compound, case, method, remark, X-ray absorption cross-section σ at O K-edge peak 1 of 2 [Mb], σ_abs at O K-edge peak 2 of 2 [Mb]
a-InGaZnO4, "O atom (neighbours Ga at 1.88 Å (which has 5 O), Zn at 2.08 Å (4 O), In at 2.12 Å (5 O), Zn at 2.44 Å (5 O)), pristine structure from quench run 7, 1 eV line broadening, absolute energy scale set by the measured peak of ZnO", LAK with a full core hole on r2SCAN geometries, not checked against measurements; a learned potential made the glass, 1.08, 0.77